* Sr2Al2O5 [Ima2]: r2SCAN (on a learned potential's structures, which DFT didn't relax again where its forces were small, with any size correction from that potential's own relaxations) copper interstitial migration energy along the most favorable pathway 1.064 eV
* ScLuSiO5 [C2/c]: r2SCAN (on a learned potential's structures, which DFT didn't relax again where its forces were small, with any size correction from that potential's own relaxations) copper interstitial migration energy along the most favorable pathway 1.056 eV